Computed values

Calculations on the reaction CH3C(CH2)CH3* + O* → CH3C(CH2)CH2* + OH* on W(110) with rev-vdW-DF2 (remark: not checked against measurements) yield an energy of reaction with all species adsorbed separately of 0.39 eV.
With r2SCAN+rVV10//rev-vdW-DF2, we obtain for the BH₃* + I* → BH₂* + HI* step on the (111) surface of Mo (remark: not checked against measurements) an energy of reaction with all species adsorbed separately of 2.36 eV.
With rev-vdW-DF2, we obtain for the reaction of adsorbed Mo(NH)Br₃ to form adsorbed Mo(HBr)NBr₂ at the molybdenum/nitrogen-terminated (001) face of beta-phase Mo₂N (remark: this method puts whole depositions too far uphill; the program warned about an electronic state; a bond is so stretched that an adsorbate may be little more than its pieces) an energy of reaction with all species adsorbed separately of 2.06 eV.
Calculations on the reaction Si-O + HF → Si-F + H-O of one molecule with one Si-O bond in a-SiO₂ (one bond chosen for product stability, 1.65 Å long, coordination 4 O at the attacked Si and 2 Si at the leaving O, angle at that O 157°) with PBE0-D3(BJ) on r2SCAN+rVV10 geometries (remark: the same calculation in r2SCAN+rVV10 missed its lab check on reaction energies; a learned potential made the glass) yield an energy of reaction from the separated gas molecule and glass, negative when energetically favored of -1.07 eV.
With r2SCAN+rVV10//rev-vdW-DF2, we obtain for the surface reaction Ti(NH)I(ads) → Ti(HI)N(ads) on TiN(100) with N/Ti termination (remark: this method puts whole depositions too far uphill) an energy of reaction with all species adsorbed separately of 3.04 eV.
Calculations on the dissociation of adsorbed CH₃OH into adsorbed CH₂OH and H on Ru(10-11) with r2SCAN+rVV10//rev-vdW-DF2 (remark: not checked against measurements) yield an energy of reaction with all species adsorbed separately of -0.60 eV.
With optB88-vdW//rev-vdW-DF2, we obtain for AlH(CH₃)* dissociation to Al(CH₃)* + H* on the CoAl(110) surface exposing both Al and Co (remark: this method puts whole depositions too far uphill) an energy of reaction with all species adsorbed separately of -0.10 eV.
With rev-vdW-DF2, we obtain for the surface reaction IrF₆(ads) + SiH₃(ads) → IrF₅(ads) + SiH₃F(ads) on Si-terminated IrSi(011) (lattice parameters b < a < c) (remark: this method puts whole depositions too far uphill) an energy of reaction with all species adsorbed separately of -1.00 eV.
With r2SCAN+rVV10//rev-vdW-DF2, we obtain for the reaction AlH(CH3)2* + TaI5* → AlH(CH3)2I* + TaI4* on Al-terminated Al3Ta(110) (remark: this method puts whole depositions too far uphill) an energy of reaction with all species adsorbed separately of -0.70 eV.
Calculations on the reaction C2H5* → CH3CH* + H* on Ru/Si-terminated CsCl-type RuSi(110) with rev-vdW-DF2 (remark: not checked against measurements) yield an energy of reaction with all species adsorbed separately of 0.38 eV.
Calculations on the etch step (*Si)3SiCl + Cl2(g) → (*Si)2SiCl2 + *SiCl (Cl2 breaking the Si-Si back bond) on Si(111) with one Cl bonded to every outermost Si atom (simulation cell with a 1.15 nm² cross-section parallel to the surface) with r2SCAN+rVV10 (remark: not checked against measurements; an adsorbed atom ends beneath the surface) yield a ΔE_rxn (separated reactants → product, most favourable site found) of 0.53 eV.
With r2SCAN+rVV10//rev-vdW-DF2, we obtain for the decomposition of adsorbed SiHOCH(CH₂N(CH₃)₂)(CH₃) to adsorbed 1-dimethylamino-2-propoxide and adsorbed SiH on Cu(111) (dmap: 1-dimethylamino-2-propoxide) (remark: not checked against measurements) an energy of reaction with all species adsorbed separately of 0.46 eV.
With optB88-vdW//rev-vdW-DF2, we obtain for the reaction CN* → C* + N* on Si-terminated PtSi(011) (axes b < a < c) (remark: not checked against measurements; the surface itself rearranges) an energy of reaction with all species adsorbed separately of 2.65 eV.
Calculations on cyclo[C(CHCH)CHCHCHCH]* + * → cyclo[C(CHC)CHCHCHCH]* + H* over Ni(111) with RPBE//rev-vdW-DF2 (remark: not checked against measurements) yield an energy of reaction with all species adsorbed separately of 0.02 eV.
Calculations on the etch step *HfCl2 + HCl(g) → *HfCl2-Cl + H (on 1 O) (HCl splitting its H-Cl bond; once the site has reacted with 2 HCl) on HfO₂(001) (monoclinic phase, bare surface) (simulation cell with a 1.06 nm² cross-section parallel to the surface) with r2SCAN+rVV10 (remark: not checked against measurements; the surface is metastable, as it has a lower form) yield a reaction energy with the separated reactants as the zero of energy of -1.06 eV.
With r2SCAN+rVV10//rev-vdW-DF2, we obtain for the reaction SiCl2OC(CH3)(CHC(CH3)(O))* → SiClOC(CH3)(CHC(CH3)(O))* + Cl* on Ni/Si-terminated NiSi(111) (remark: not checked against measurements; the surface itself rearranges) an energy of reaction with all species adsorbed separately of -0.22 eV.
Calculations on CHCHN* dissociation to CCHN* + H* on the NiAl(110) surface exposing both Al and Ni with optB88-vdW//rev-vdW-DF2 (remark: not checked against measurements) yield an energy of reaction with all species adsorbed separately of 0.54 eV.
Calculations on the reaction SiHCH3* → CH3* + SiH* on Si-terminated C49-TiSi2(021) (axes a < c < b) with rev-vdW-DF2 (remark: not checked against measurements) yield an energy of reaction with all species adsorbed separately of -0.43 eV.
Calculations on the reaction N-H* + SiHCl3 → N-SiCl3* + H2 on amorphous Si3N4 with 4.3 NH2 and 4.3 NH per nm² (1.16 nm² cell) with HSE06-D3(BJ)//r2SCAN+rVV10 (remark: not checked against measurements; its edge-sharing tetrahedra may be unusually reactive; one patch of a glass that a learned potential made; other bonds change too; the slab has a lower form) yield an energy change of reaction from isolated reactants to adsorbed products of -1.26 eV, a ΔE, separated reactants → separated products of -1.15 eV and a byproduct desorption energy, E_des of 0.11 eV.
Calculations on the elementary step CNC(CH₃)(O)NC* + * → CH₃C(O)NC* + CN* on Rh(111) with r2SCAN+rVV10//rev-vdW-DF2 (remark: not checked against measurements; the slab's lower magnetic state isn't used) yield an energy of reaction with all species adsorbed separately of -0.98 eV.
Calculations on the reaction Hf(OiPr)4 → Hf(OiPr)3* + OiPr* (Hf(OiPr)4 = tetraisopropoxohafnium) on a-TiO₂ (4.1 OH/nm²) (cell footprint 1.46 nm²) with optB88-vdW//r2SCAN+rVV10 (remark: not checked against measurements; one patch of a glass that a learned potential made) yield an energy change of reaction from isolated reactants to adsorbed products of -2.49 eV.
With RPBE//rev-vdW-DF2, we obtain for MoI₂* → MoI* + I* on the Si-terminated (10-11) surface of hexagonal MoSi₂ (remark: this method puts whole depositions too far uphill; the surface itself rearranges) an energy of reaction with all species adsorbed separately of -0.20 eV.
Calculations on Al–amidinate cleavage in adsorbed [MeC(NMe)2]AlCl yielding surface-bound AlCl and MeC(NMe)2 fragments on Al/Rh-terminated RhAl(110) (Me-amd: N,N'-dimethylacetamidinate) with r2SCAN+rVV10//rev-vdW-DF2 (remark: this method puts whole depositions too far uphill) yield an energy of reaction with all species adsorbed separately of 0.19 eV.
Calculations on the reaction SiMe3(NMe2) → SiC5H15N(H)* (in which the surface's O-H bond parts, with what it took from the surface in brackets; SiMe3(NMe2) = (dimethylamino)trimethylsilane) on amorphous Ta2O5 with 4.7 OH per nm² (1.27 nm² cell) with r2SCAN+rVV10 (remark: not checked against measurements; one patch of a glass that a learned potential made; the slab has a lower form) yield an energy change of reaction from isolated reactants to adsorbed products of -1.40 eV.